Relaxed structures from a DFT study of Ca on Ga's site next to Mg on Ga's site in Ga2O3 (C2/m)

They can include metastable forms and reference structures, such as a clean host or a free molecule. Learned potentials proposed many of the starting structures, and made any amorphous part.

A periodic cell (CaGa66MgO102), relaxed in HSE06:
170
Lattice="-3.3664 -4.563 -11.2802 -1.3865 -12.168 5.6401 -10.8923 6.084 -5.6401" pbc="T T T"
Ga -13.544 1.521 -15.261
O -13.079 -4.588 -13.475
O -13.102 -1.525 -13.489
O -13.07 1.537 -13.488
Ga -10.222 -3.061 -12.951
Ga -10.168 -0.016 -12.944
O -9.222 -4.577 -12.671
O -9.216 -1.562 -12.659
Ga -13.44 -6.101 -12.306
Ga -13.42 -3.054 -12.33
Ga -13.416 0.004 -12.332
O -5.399 -4.572 -11.651
O -11.548 0.002 -11.655
O -11.533 -6.117 -11.598
O -11.561 -3.049 -11.65
O -13.595 -7.6 -10.913
O -7.451 -6.085 -10.943
O -13.579 -4.599 -10.886
O -7.462 -3.068 -10.913
O -13.601 -1.53 -10.922
Ga -11.719 -10.637 -10.221
Ga -11.689 -7.639 -10.221
Ga -5.562 -6.086 -10.218
Ga -11.715 -4.568 -10.217
Ga -5.549 -3.039 -10.24
Ga -11.721 -1.514 -10.246
Ga -11.746 1.541 -10.231
O -9.824 -4.533 -9.967
O -3.636 -6.083 -9.926
O -9.816 -1.521 -9.924
O -9.819 1.517 -9.921
Ga -8.8 -9.205 -9.665
O -9.76 -7.615 -9.713
Ga -8.801 -6.03 -9.67
Ga -8.816 -3.034 -9.626
Ga -8.819 -0.014 -9.645
O -12.071 -12.175 -9.08
O -12.019 -9.118 -9.121
O -5.852 -4.552 -9.094
O -12.058 -3.04 -9.072
O -5.9 -1.528 -9.075
O -12.059 0.013 -9.084
O -5.893 -7.604 -9.046
O -11.991 -6.128 -9
O -12.006 3.074 -9.032
O -8.197 -9.427 -7.989
O -8.23 -5.803 -7.983
O -8.32 -12.278 -7.858
O -8.37 -2.963 -7.854
O -8.368 0.033 -7.863
Ga -5.448 -13.689 -7.289
Ga -5.454 -10.661 -7.304
Mg -11.747 -9.23 -7.254
Ga -5.361 -7.612 -7.277
Ga -5.449 -4.562 -7.312
Ga -11.598 -3.013 -7.299
Ga -5.476 -1.517 -7.299
Ga -11.607 0.015 -7.31
Ga -11.582 3.052 -7.256
Ga -11.733 -5.982 -7.217
O -4.45 -12.178 -7.011
O -10.565 -10.7 -7.002
O -4.422 -9.164 -7.015
O -4.421 -6.059 -7.031
O -10.624 -4.552 -7
O -4.474 -3.03 -7.011
O -10.616 -1.498 -7.016
O -10.61 1.524 -7.004
O -10.584 4.569 -7.038
Ca -8.615 -7.622 -6.859
Ga -8.687 -13.738 -6.675
Ga -8.682 -10.739 -6.724
Ga -8.656 -4.498 -6.71
Ga -2.59 -3.051 -6.683
Ga -8.702 -1.478 -6.687
Ga -8.706 1.539 -6.702
O -10.868 -7.556 -6.313
O -6.782 -13.725 -5.994
O -6.758 -10.711 -5.991
O -13.047 -6.051 -5.959
O -6.758 -4.512 -6.003
O -6.81 -1.494 -5.999
O -6.831 1.551 -6.027
O -13.082 -9.102 -5.891
O -6.602 -7.611 -5.912
O -8.839 -12.23 -5.269
O -8.776 -9.282 -5.262
O -8.774 -5.925 -5.266
O -2.745 -4.58 -5.268
O -8.857 -3.007 -5.284
O -2.835 -1.473 -5.254
O -8.868 0.012 -5.278
O -8.863 3.049 -5.307
O -11.049 -7.568 -4.865
Ga -6.948 -12.173 -4.59
Ga -6.918 -9.136 -4.607
Ga -13.312 -7.629 -4.604
Ga -6.919 -6.091 -4.605
Ga -6.976 -3.046 -4.599
Ga -7 0.006 -4.59
Ga -6.975 3.05 -4.603
O -5.017 -15.21 -4.269
O -11.193 -4.541 -4.291
O -11.183 -1.511 -4.281
O -5.103 0.027 -4.261
O -11.177 1.529 -4.267
O -5.03 -12.184 -4.247
O -5.015 -9.145 -4.235
O -5.028 -6.084 -4.235
O -5.076 -3.047 -4.245
Ga -4.034 -13.695 -3.962
Ga -4.046 -10.664 -3.964
Ga -10.091 -9.235 -4.045
Ga -4.046 -7.61 -3.979
Ga -10.082 -5.958 -4.031
Ga -4.068 -4.557 -3.971
Ga -10.197 -3.016 -3.986
Ga -4.16 -1.503 -3.95
Ga -10.204 0.006 -3.964
Ga -10.183 3.043 -3.982
O -7.279 -10.652 -3.429
O -7.322 -7.61 -3.437
O -7.284 -4.561 -3.434
O -7.307 -1.527 -3.426
O -7.338 1.528 -3.443
O -9.815 -9.083 -2.268
O -9.798 -6.106 -2.259
O -3.605 -13.677 -2.175
O -3.59 -10.651 -2.184
O -3.579 -7.606 -2.203
O -3.579 -4.547 -2.208
O -9.734 -3.046 -2.212
O -3.599 -1.527 -2.213
O -3.585 1.482 -2.209
Ga -6.855 -10.626 -1.658
Ga -6.838 -7.595 -1.67
Ga -6.819 -4.565 -1.672
Ga -6.851 -1.533 -1.651
O -5.89 -12.155 -1.36
O -5.851 -9.116 -1.365
O -5.83 -6.085 -1.395
O -11.978 -4.561 -1.378
O -5.854 -3.041 -1.311
Ga -3.921 -6.08 -1.058
Ga -4.013 -12.148 -1.037
Ga -3.942 -9.114 -1.038
Ga -10.073 -7.595 -1.046
Ga -10.069 -4.557 -1.047
Ga -3.925 -3.044 -1.044
Ga -3.933 -0.016 -1.043
O -2.049 -9.128 -0.36
O -8.204 -7.609 -0.396
O -2.045 -6.079 -0.371
O -8.181 -4.567 -0.408
O -2.037 -3.034 -0.339
O -10.237 -6.082 0.335
O -4.084 -4.562 0.336
O -4.129 -10.628 0.391
O -4.093 -7.607 0.368
Ga -2.205 -7.608 1.04
Ga -2.235 -10.637 1.066
Ga -2.207 -4.563 1.065
O -6.445 -6.136 1.288
O -6.459 -9.129 1.364
Ga -5.478 -10.64 1.673
Ga -5.444 -7.626 1.664
O -2.453 -12.207 2.201
O -2.532 -9.131 2.213
O -2.485 -6.099 2.191
Ga -2.07 -12.165 3.998

A periodic cell (CaGa66MgO102, charge -1, net moment 1 μB), relaxed in HSE06:
170
Lattice="-3.3664 -4.563 -11.2802 -1.3865 -12.168 5.6401 -10.8923 6.084 -5.6401" pbc="T T T"
Ga -13.558 1.516 -15.255
O -13.066 -4.582 -13.503
O -13.104 -1.522 -13.489
O -13.094 1.521 -13.482
Ga -10.211 -3.055 -12.947
Ga -10.214 -0.014 -12.937
O -9.216 -4.574 -12.677
O -9.233 -1.538 -12.647
Ga -13.424 -6.096 -12.34
Ga -13.433 -3.055 -12.34
Ga -13.451 -0.002 -12.324
O -11.537 -6.108 -11.667
O -11.56 -3.043 -11.66
O -5.405 -4.561 -11.647
O -11.562 -0.007 -11.644
O -13.593 -7.614 -10.934
O -7.453 -6.08 -10.932
O -13.597 -4.572 -10.939
O -7.471 -3.057 -10.907
O -13.612 -1.523 -10.927
Ga -11.723 -4.545 -10.26
Ga -11.737 -10.673 -10.229
Ga -11.707 -7.601 -10.207
Ga -5.566 -6.085 -10.212
Ga -5.552 -3.041 -10.249
Ga -11.731 -1.508 -10.241
Ga -11.72 1.529 -10.231
O -9.826 -4.536 -9.972
O -9.779 -7.607 -9.858
O -3.646 -6.088 -9.916
O -9.82 -1.512 -9.916
O -9.823 1.516 -9.901
Ga -8.804 -9.172 -9.629
Ga -8.81 -6.036 -9.644
Ga -8.828 -3.033 -9.616
Ga -8.818 0.004 -9.637
O -12.074 -12.185 -9.071
O -12.107 -9.153 -9.108
O -5.89 -7.608 -9.06
O -12.1 -6.053 -9.121
O -5.848 -4.545 -9.091
O -12.073 -3.027 -9.09
O -5.889 -1.526 -9.089
O -12.081 0.012 -9.079
O -12.05 3.056 -9.066
O -8.233 -9.377 -7.951
O -8.222 -5.823 -7.962
O -8.368 0.027 -7.858
O -8.377 -12.229 -7.84
O -8.392 -2.972 -7.844
Ga -5.453 -13.691 -7.3
Ga -5.451 -10.666 -7.298
Ga -11.682 -9.156 -7.323
Ga -5.41 -7.633 -7.274
Ga -11.691 -6.046 -7.329
Ga -5.465 -4.555 -7.301
Ga -11.615 -3.026 -7.312
Ga -5.429 -1.512 -7.327
Ga -11.615 0.018 -7.308
Ga -11.587 3.053 -7.295
O -10.839 -7.598 -7.09
O -4.438 -12.187 -7.031
O -10.636 -10.65 -7.03
O -4.421 -9.168 -7.046
O -4.46 -6.071 -7.019
O -10.646 -4.552 -7.038
O -4.457 -3.032 -7.004
O -10.635 -1.501 -7.016
O -10.616 1.526 -7.009
O -10.596 4.572 -7.015
Ga -8.701 -13.714 -6.669
Ga -8.686 -10.69 -6.68
Ca -8.703 -7.594 -6.73
Ga -8.695 -4.52 -6.678
Ga -2.56 -3.045 -6.673
Ga -8.722 -1.477 -6.704
Ga -8.699 1.534 -6.688
O -6.787 -13.716 -6.003
O -6.761 -10.729 -5.993
O -12.972 -9.147 -5.977
O -12.975 -6.058 -5.973
O -6.775 -4.438 -6.008
O -6.784 -1.464 -6.042
O -6.793 1.527 -6.008
O -6.619 -7.708 -5.926
O -8.855 -12.222 -5.276
O -2.712 -4.554 -5.279
O -8.849 -2.975 -5.271
O -2.719 -1.522 -5.264
O -8.855 0.014 -5.289
O -8.852 3.037 -5.278
O -8.827 -9.33 -5.206
O -8.853 -5.839 -5.198
Mg -6.919 -6.147 -4.655
Ga -6.923 -2.951 -4.734
Ga -6.933 -12.171 -4.603
Ga -6.94 -9.132 -4.58
Ga -13.08 -7.604 -4.594
Ga -6.955 0.028 -4.609
Ga -6.966 3.043 -4.601
O -5.018 -15.208 -4.273
O -5.007 -12.185 -4.263
O -11.15 -7.606 -4.285
O -11.223 -4.54 -4.25
O -11.186 -1.519 -4.276
O -5.043 0.003 -4.269
O -11.177 1.521 -4.277
O -5.007 -9.15 -4.221
O -4.996 -6.059 -4.195
O -5.053 -3.049 -4.23
Ga -4.023 -13.698 -3.972
Ga -4.025 -10.662 -3.968
Ga -10.176 -9.148 -3.981
Ga -4.061 -7.599 -3.973
Ga -10.199 -6.053 -3.993
Ga -4.022 -4.564 -3.962
Ga -10.207 -3.038 -3.996
Ga -4.056 -1.517 -3.97
Ga -10.198 -0.001 -3.986
Ga -10.191 3.039 -3.981
O -7.271 -1.512 -3.474
O -7.244 -10.688 -3.42
O -7.362 -7.684 -3.399
O -7.305 1.523 -3.441
O -7.218 -4.479 -3.349
O -3.577 -13.692 -2.191
O -3.573 -10.658 -2.186
O -9.766 -9.125 -2.195
O -3.579 -7.61 -2.191
O -9.727 -6.061 -2.209
O -3.568 -4.545 -2.186
O -9.7 -3.065 -2.228
O -3.588 -1.521 -2.204
O -3.604 1.505 -2.197
Ga -6.82 -10.646 -1.654
Ga -6.854 -7.628 -1.68
Ga -6.843 -1.526 -1.695
Ga -6.783 -4.564 -1.493
O -5.835 -12.168 -1.355
O -5.839 -6.102 -1.381
O -11.988 -4.562 -1.375
O -5.829 -3.029 -1.35
O -5.84 -9.128 -1.334
Ga -10.07 -7.596 -1.062
Ga -3.942 -12.169 -1.025
Ga -3.936 -9.123 -1.04
Ga -3.917 -6.087 -1.049
Ga -10.085 -4.561 -1.044
Ga -3.903 -3.034 -1.033
Ga -3.934 -0.007 -1.039
O -2.054 -9.112 -0.357
O -8.193 -7.609 -0.365
O -2.047 -6.075 -0.36
O -8.189 -4.56 -0.339
O -2.029 -3.031 -0.348
O -4.098 -4.56 0.348
O -4.111 -10.633 0.381
O -4.103 -7.592 0.378
O -10.246 -6.094 0.351
Ga -2.211 -7.608 1.046
Ga -2.228 -10.641 1.059
Ga -2.207 -4.566 1.065
O -6.463 -6.106 1.313
O -6.447 -9.127 1.38
Ga -5.452 -10.639 1.672
Ga -5.454 -7.605 1.669
O -2.544 -12.175 2.211
O -2.563 -9.121 2.212
O -2.5 -6.098 2.198
Ga -2.086 -12.166 3.982

A periodic cell (CaGa66MgO102, charge -2), relaxed in HSE06:
170
Lattice="-3.3664 -4.563 -11.2802 -1.3865 -12.168 5.6401 -10.8923 6.084 -5.6401" pbc="T T T"
Ga -13.552 1.516 -15.256
O -13.083 -4.573 -13.498
O -13.104 -1.52 -13.49
O -13.086 1.522 -13.484
Ga -10.21 -3.06 -12.951
Ga -10.217 -0.017 -12.947
O -9.208 -4.571 -12.67
O -9.234 -1.54 -12.65
Ga -13.437 -6.09 -12.334
Ga -13.438 -3.05 -12.339
Ga -13.453 0.002 -12.323
O -11.541 -6.099 -11.664
O -11.56 -3.046 -11.665
O -5.401 -4.557 -11.646
O -11.562 -0.011 -11.649
O -13.593 -7.611 -10.928
O -7.45 -6.076 -10.933
O -13.602 -4.57 -10.934
O -7.468 -3.054 -10.905
O -13.608 -1.53 -10.931
Ga -11.729 -10.67 -10.26
Ga -11.726 -4.552 -10.259
Ga -11.7 -7.613 -10.234
Ga -5.569 -6.084 -10.209
Ga -5.548 -3.036 -10.238
Ga -11.73 -1.513 -10.245
Ga -11.726 1.527 -10.233
O -9.828 -4.536 -9.98
O -3.646 -6.086 -9.915
O -9.82 -1.515 -9.922
O -9.826 1.511 -9.901
O -9.782 -7.607 -9.847
Ga -8.813 -6.037 -9.654
Ga -8.817 -9.178 -9.649
Ga -8.829 -3.036 -9.616
Ga -8.821 0 -9.627
O -12.073 -12.187 -9.08
O -12.101 -9.16 -9.122
O -5.889 -7.606 -9.052
O -12.096 -6.063 -9.125
O -5.843 -4.543 -9.091
O -12.074 -3.029 -9.092
O -5.886 -1.523 -9.074
O -12.079 0.006 -9.082
O -12.05 3.055 -9.069
O -8.235 -9.393 -7.968
O -8.216 -5.823 -7.981
O -8.39 -2.976 -7.851
O -8.37 0.017 -7.85
O -8.376 -12.234 -7.833
Ga -5.447 -13.69 -7.295
Ga -5.462 -10.656 -7.295
Ga -11.686 -9.162 -7.336
Ga -5.42 -7.62 -7.258
Ga -11.68 -6.053 -7.333
Ga -5.473 -4.551 -7.294
Ga -11.609 -3.027 -7.313
Ga -5.45 -1.517 -7.295
Ga -11.62 0.01 -7.308
Ga -11.599 3.047 -7.295
O -10.839 -7.61 -7.088
O -10.644 -4.554 -7.055
O -4.455 -12.175 -7.015
O -10.639 -10.655 -7.03
O -4.429 -9.159 -7.04
O -4.454 -6.065 -7.031
O -4.45 -3.032 -7.02
O -10.631 -1.502 -7.022
O -10.624 1.521 -7.01
O -10.608 4.562 -7.008
Ca -8.692 -7.598 -6.753
Ga -8.701 -13.715 -6.66
Ga -8.688 -10.689 -6.68
Ga -8.684 -4.529 -6.677
Ga -2.562 -3.046 -6.67
Ga -8.704 -1.498 -6.68
Ga -8.704 1.523 -6.683
O -6.786 -13.714 -5.995
O -6.769 -10.725 -5.989
O -12.97 -9.152 -5.981
O -12.966 -6.054 -5.975
O -6.787 -4.442 -6.024
O -6.793 -1.476 -6.011
O -6.794 1.525 -6.008
O -6.625 -7.692 -5.909
O -8.857 -12.224 -5.268
O -8.889 -5.884 -5.261
O -2.714 -4.558 -5.278
O -8.867 -2.968 -5.288
O -2.704 -1.513 -5.268
O -8.861 0.019 -5.282
O -8.857 3.031 -5.277
O -8.832 -9.329 -5.21
Ga -6.935 -12.169 -4.593
Ga -6.947 -9.111 -4.575
Ga -13.071 -7.601 -4.596
Mg -6.96 -6.076 -4.584
Ga -6.954 -3.059 -4.592
Ga -6.951 -0.003 -4.61
Ga -6.967 3.035 -4.604
O -5.013 -15.207 -4.269
O -5.009 -12.187 -4.255
O -11.153 -7.605 -4.278
O -5.022 -3.027 -4.258
O -11.186 -1.522 -4.275
O -5.035 0.006 -4.265
O -11.183 1.521 -4.277
O -5.01 -9.15 -4.217
O -4.988 -6.074 -4.216
O -11.215 -4.541 -4.248
Ga -4.018 -13.698 -3.968
Ga -4.03 -10.661 -3.964
Ga -10.182 -9.148 -3.984
Ga -4.06 -7.599 -3.975
Ga -10.176 -6.051 -4.003
Ga -4.051 -4.562 -3.966
Ga -10.19 -3.042 -3.992
Ga -4.044 -1.513 -3.973
Ga -10.204 -0.003 -3.984
Ga -10.195 3.039 -3.982
O -7.243 -10.681 -3.418
O -7.378 -7.684 -3.385
O -7.314 -4.466 -3.389
O -7.282 -1.505 -3.448
O -7.3 1.513 -3.445
O -3.568 -13.692 -2.189
O -3.576 -10.658 -2.183
O -9.778 -9.137 -2.195
O -3.582 -7.61 -2.189
O -9.764 -6.079 -2.207
O -3.569 -4.544 -2.192
O -9.751 -3.039 -2.212
O -3.578 -1.518 -2.203
O -3.599 1.509 -2.194
Ga -6.82 -10.644 -1.651
Ga -6.844 -7.612 -1.672
Ga -6.827 -4.548 -1.668
Ga -6.831 -1.531 -1.678
O -5.837 -12.171 -1.351
O -5.851 -6.084 -1.369
O -11.987 -4.562 -1.365
O -5.84 -9.125 -1.33
O -5.832 -3.029 -1.323
Ga -10.078 -7.604 -1.066
Ga -3.94 -6.08 -1.055
Ga -10.065 -4.561 -1.058
Ga -3.94 -12.171 -1.022
Ga -3.935 -9.121 -1.037
Ga -3.922 -3.037 -1.039
Ga -3.925 -0.008 -1.039
O -2.051 -9.113 -0.358
O -8.197 -7.618 -0.368
O -2.054 -6.079 -0.363
O -8.177 -4.56 -0.367
O -2.038 -3.034 -0.346
O -10.246 -6.1 0.349
O -4.105 -10.632 0.384
O -4.103 -7.597 0.383
O -4.093 -4.561 0.352
Ga -2.207 -7.607 1.044
Ga -2.215 -10.64 1.059
Ga -2.214 -4.563 1.066
O -6.466 -6.119 1.322
O -6.445 -9.13 1.383
Ga -5.448 -10.639 1.675
Ga -5.452 -7.609 1.675
O -2.54 -12.173 2.213
O -2.558 -9.121 2.216
O -2.497 -6.098 2.198
Ga -2.078 -12.166 3.983

A periodic cell (CaGa66MgO102), relaxed in DD-r2SCAN (26.5% exact exchange):
170
Lattice="-3.3153 -4.5262 -11.2031 -1.3831 -12.0698 5.6015 -10.7797 6.0349 -5.6015" pbc="T T T"
Ga -13.38 1.507 -15.157
O -12.92 -4.552 -13.384
O -12.943 -1.515 -13.398
O -12.913 1.523 -13.396
Ga -10.103 -3.037 -12.864
Ga -10.051 -0.016 -12.858
O -9.105 -4.541 -12.587
O -9.101 -1.55 -12.576
Ga -13.286 -6.052 -12.223
Ga -13.268 -3.031 -12.246
Ga -13.263 0.002 -12.248
O -5.321 -4.537 -11.57
O -11.424 -3.027 -11.567
O -11.412 0 -11.573
O -11.395 -6.069 -11.517
O -7.359 -6.038 -10.874
O -13.453 -1.52 -10.852
O -13.445 -7.539 -10.844
O -13.431 -4.562 -10.817
O -7.37 -3.046 -10.843
Ga -11.587 -10.554 -10.154
Ga -11.556 -7.578 -10.154
Ga -5.487 -6.037 -10.15
Ga -5.474 -3.016 -10.172
Ga -11.589 -1.505 -10.178
Ga -11.613 1.525 -10.163
Ga -11.583 -4.533 -10.149
O -3.581 -6.036 -9.856
O -9.71 -4.498 -9.897
O -9.702 -1.512 -9.854
O -9.707 1.502 -9.853
Ga -8.688 -9.134 -9.601
O -9.645 -7.556 -9.634
Ga -8.69 -5.981 -9.606
Ga -8.705 -3.012 -9.559
Ga -8.71 -0.015 -9.579
O -11.897 -9.045 -9.064
O -11.946 -12.078 -9.019
O -5.826 -7.544 -8.987
O -5.78 -4.515 -9.035
O -11.93 -3.018 -9.011
O -5.833 -1.517 -9.014
O -11.932 0.009 -9.024
O -11.878 3.047 -8.971
O -11.865 -6.08 -8.941
O -8.079 -9.365 -7.94
O -8.114 -5.746 -7.934
O -8.213 -12.182 -7.805
O -8.263 -2.938 -7.8
O -8.263 0.033 -7.811
Ga -5.393 -10.576 -7.258
Ga -5.388 -4.528 -7.264
Ga -11.474 -2.991 -7.251
Ga -5.413 -1.507 -7.25
Ga -11.484 0.013 -7.263
Ga -5.385 -13.578 -7.241
Mg -11.627 -9.158 -7.21
Ga -5.301 -7.552 -7.232
Ga -11.611 -5.937 -7.171
Ga -11.46 3.025 -7.208
O -4.39 -12.079 -6.967
O -10.444 -10.614 -6.961
O -4.364 -9.092 -6.971
O -4.364 -6.013 -6.987
O -10.504 -4.52 -6.958
O -4.415 -3.008 -6.965
O -10.496 -1.488 -6.972
O -10.491 1.51 -6.961
O -10.466 4.532 -6.993
Ca -8.528 -7.564 -6.833
Ga -8.578 -10.654 -6.675
Ga -8.557 -4.462 -6.663
Ga -8.606 1.526 -6.657
Ga -8.587 -13.629 -6.63
Ga -2.549 -3.027 -6.637
Ga -8.602 -1.466 -6.642
O -10.759 -7.497 -6.268
O -6.677 -4.476 -5.957
O -6.729 -1.483 -5.954
O -6.749 1.537 -5.983
O -6.701 -13.616 -5.95
O -6.676 -10.628 -5.946
O -6.527 -7.551 -5.873
O -12.907 -6.004 -5.915
O -12.941 -9.031 -5.847
O -8.762 -2.985 -5.252
O -8.767 3.023 -5.275
O -8.744 -12.133 -5.238
O -8.685 -9.208 -5.234
O -8.684 -5.881 -5.238
O -2.708 -4.546 -5.237
O -2.795 -1.464 -5.223
O -8.773 0.011 -5.247
O -10.937 -7.509 -4.824
Ga -6.871 -12.077 -4.559
Ga -6.845 -9.062 -4.58
Ga -13.168 -7.568 -4.575
Ga -6.847 -6.044 -4.579
Ga -6.899 -3.022 -4.569
Ga -6.923 0.006 -4.561
Ga -6.898 3.025 -4.574
O -11.077 -4.508 -4.262
O -11.066 -1.502 -4.252
O -4.958 -15.089 -4.239
O -4.972 -12.088 -4.216
O -4.961 -9.072 -4.205
O -4.973 -6.037 -4.204
O -5.019 -3.023 -4.212
O -5.044 0.027 -4.23
O -11.06 1.515 -4.237
Ga -9.986 -9.158 -4.019
Ga -3.993 -7.55 -3.953
Ga -9.974 -5.916 -4.004
Ga -10.085 -2.995 -3.958
Ga -10.069 3.017 -3.955
Ga -3.977 -13.587 -3.935
Ga -3.994 -10.58 -3.938
Ga -4.015 -4.522 -3.946
Ga -4.104 -1.492 -3.925
Ga -10.091 0.004 -3.938
O -7.209 -10.567 -3.407
O -7.252 -7.549 -3.415
O -7.216 -4.526 -3.411
O -7.236 -1.515 -3.403
O -7.265 1.515 -3.42
O -9.708 -9.01 -2.255
O -3.555 -13.568 -2.161
O -3.539 -10.568 -2.172
O -3.528 -7.547 -2.19
O -9.69 -6.058 -2.244
O -3.528 -4.512 -2.195
O -9.626 -3.023 -2.198
O -3.548 -1.516 -2.2
O -3.534 1.469 -2.196
Ga -6.77 -7.535 -1.661
Ga -6.751 -4.53 -1.664
Ga -6.788 -10.541 -1.649
Ga -6.784 -1.521 -1.642
O -5.826 -12.058 -1.355
O -5.786 -9.044 -1.361
O -5.765 -6.037 -1.389
O -11.855 -4.523 -1.372
O -5.789 -3.017 -1.304
Ga -3.875 -6.034 -1.052
Ga -3.967 -12.052 -1.029
Ga -3.896 -9.042 -1.033
Ga -9.971 -7.535 -1.039
Ga -9.966 -4.521 -1.04
Ga -3.878 -3.021 -1.038
Ga -3.886 -0.017 -1.037
O -2.021 -9.057 -0.356
O -8.118 -7.548 -0.392
O -2.017 -6.032 -0.367
O -8.093 -4.531 -0.402
O -2.01 -3.011 -0.335
O -10.138 -6.034 0.328
O -4.043 -4.527 0.328
O -4.088 -10.543 0.383
O -4.051 -7.547 0.36
Ga -2.181 -7.549 1.03
Ga -2.212 -10.553 1.058
Ga -2.183 -4.529 1.055
O -6.383 -6.088 1.28
O -6.398 -9.055 1.356
Ga -5.42 -10.554 1.661
Ga -5.383 -7.565 1.653
O -2.436 -12.11 2.186
O -2.513 -9.058 2.196
O -2.463 -6.053 2.172
Ga -2.057 -12.066 3.969

A periodic cell (CaGa66MgO102, charge -1, net moment 1 μB), relaxed in DD-r2SCAN (26.5% exact exchange):
170
Lattice="-3.3153 -4.5262 -11.2031 -1.3831 -12.0698 5.6015 -10.7797 6.0349 -5.6015" pbc="T T T"
Ga -13.398 1.504 -15.148
O -12.909 -4.545 -13.408
O -12.948 -1.51 -13.395
O -12.939 1.509 -13.388
Ga -10.096 -3.03 -12.856
Ga -10.099 -0.015 -12.847
O -9.104 -4.537 -12.589
O -9.12 -1.526 -12.56
Ga -13.273 -6.047 -12.253
Ga -13.283 -3.03 -12.253
Ga -13.301 -0.002 -12.237
O -11.403 -6.059 -11.579
O -5.329 -4.524 -11.562
O -11.427 -3.017 -11.575
O -11.43 -0.007 -11.559
O -13.447 -7.552 -10.861
O -7.364 -6.031 -10.857
O -13.452 -4.535 -10.866
O -13.468 -1.511 -10.854
O -7.383 -3.033 -10.834
Ga -11.61 -10.586 -10.157
Ga -11.595 -4.508 -10.188
Ga -5.481 -3.017 -10.177
Ga -11.603 -1.497 -10.17
Ga -11.594 1.516 -10.16
Ga -11.581 -7.539 -10.132
Ga -5.496 -6.034 -10.141
O -9.717 -4.499 -9.898
O -9.67 -7.546 -9.782
O -3.595 -6.039 -9.844
O -9.71 -1.501 -9.842
O -9.715 1.503 -9.828
Ga -8.697 -9.097 -9.561
Ga -8.704 -5.988 -9.577
Ga -8.712 0.004 -9.568
Ga -8.721 -3.009 -9.546
O -11.979 -6.003 -9.056
O -11.951 -12.086 -9.007
O -11.986 -9.08 -9.043
O -5.826 -7.547 -8.998
O -5.78 -4.507 -9.027
O -11.95 -3.003 -9.025
O -5.825 -1.514 -9.025
O -11.958 0.01 -9.015
O -11.929 3.03 -9.001
O -8.125 -9.312 -7.896
O -8.114 -5.767 -7.909
O -8.275 -12.133 -7.785
O -8.289 -2.946 -7.787
O -8.266 0.028 -7.802
Ga -11.566 -9.086 -7.271
Ga -11.574 -5.993 -7.276
Ga -11.497 -2.999 -7.261
Ga -5.369 -1.5 -7.275
Ga -11.495 0.019 -7.258
Ga -5.393 -13.579 -7.249
Ga -5.393 -10.579 -7.249
Ga -5.349 -7.572 -7.227
Ga -5.408 -4.52 -7.249
Ga -11.468 3.029 -7.244
O -4.381 -12.088 -6.985
O -10.52 -10.565 -6.984
O -4.365 -9.094 -7.001
O -10.732 -7.537 -7.042
O -4.403 -6.022 -6.973
O -10.529 -4.513 -6.991
O -4.402 -3.009 -6.956
O -10.518 -1.488 -6.968
O -10.499 1.515 -6.962
O -10.48 4.536 -6.969
Ca -8.609 -7.532 -6.69
Ga -8.624 -1.463 -6.654
Ga -8.603 -13.604 -6.621
Ga -8.59 -10.607 -6.63
Ga -8.6 -4.483 -6.626
Ga -2.524 -3.021 -6.624
Ga -8.602 1.523 -6.64
O -6.709 -13.605 -5.956
O -6.697 -4.399 -5.956
O -6.707 -1.449 -5.994
O -6.716 1.517 -5.961
O -6.682 -10.644 -5.945
O -12.837 -9.075 -5.93
O -6.54 -7.649 -5.881
O -12.839 -6.008 -5.925
O -8.763 0.015 -5.253
O -8.763 -12.125 -5.241
O -8.737 -9.259 -5.174
O -8.766 -5.793 -5.169
O -2.681 -4.519 -5.244
O -8.756 -2.951 -5.233
O -2.686 -1.509 -5.23
O -8.76 3.014 -5.244
Ga -6.848 -2.923 -4.699
Ga -6.86 -12.075 -4.569
Ga -12.951 -7.543 -4.561
Mg -6.852 -6.1 -4.624
Ga -6.882 0.03 -4.575
Ga -6.892 3.02 -4.569
Ga -6.868 -9.061 -4.55
O -4.963 -15.084 -4.24
O -4.953 -12.088 -4.228
O -4.955 -9.079 -4.186
O -11.042 -7.546 -4.249
O -4.947 -6.008 -4.156
O -11.112 -4.504 -4.216
O -5 -3.022 -4.191
O -11.074 -1.507 -4.243
O -4.989 0.005 -4.235
O -11.064 1.509 -4.244
Ga -10.069 -9.075 -3.952
Ga -10.092 -6.007 -3.964
Ga -10.1 -3.014 -3.966
Ga -10.089 -0.001 -3.955
Ga -10.081 3.015 -3.952
Ga -3.971 -13.587 -3.942
Ga -3.974 -10.577 -3.939
Ga -4.015 -7.538 -3.946
Ga -3.973 -4.525 -3.933
Ga -4.005 -1.503 -3.94
O -7.178 -10.603 -3.394
O -7.297 -7.625 -3.375
O -7.203 -1.498 -3.446
O -7.237 1.512 -3.414
O -7.151 -4.439 -3.313
O -3.531 -13.582 -2.173
O -3.526 -10.573 -2.169
O -9.661 -9.051 -2.179
O -3.532 -7.55 -2.177
O -9.621 -6.01 -2.193
O -3.522 -4.508 -2.169
O -9.593 -3.041 -2.212
O -3.54 -1.507 -2.186
O -3.557 1.493 -2.18
Ga -6.79 -7.566 -1.668
Ga -6.779 -1.513 -1.68
Ga -6.757 -10.559 -1.641
Ga -6.711 -4.527 -1.467
O -5.777 -6.055 -1.371
O -11.869 -4.525 -1.367
O -5.775 -12.07 -1.346
O -5.78 -9.054 -1.327
O -5.766 -3.001 -1.338
Ga -9.97 -7.534 -1.054
Ga -3.901 -12.071 -1.015
Ga -3.894 -9.05 -1.032
Ga -3.873 -6.04 -1.042
Ga -9.985 -4.524 -1.034
Ga -3.859 -3.008 -1.024
Ga -3.892 -0.007 -1.029
O -8.111 -7.546 -0.358
O -2.022 -6.026 -0.354
O -2.03 -9.039 -0.349
O -8.108 -4.522 -0.328
O -2.005 -3.007 -0.341
O -10.152 -6.045 0.346
O -4.061 -4.523 0.344
O -4.075 -10.546 0.376
O -4.065 -7.531 0.372
Ga -2.192 -7.547 1.039
Ga -2.21 -10.556 1.053
Ga -2.187 -4.529 1.058
O -6.405 -6.054 1.309
O -6.389 -9.052 1.375
Ga -5.398 -10.552 1.663
Ga -5.399 -7.542 1.66
O -2.532 -12.077 2.199
O -2.55 -9.048 2.199
O -2.484 -6.051 2.182
Ga -2.077 -12.067 3.956
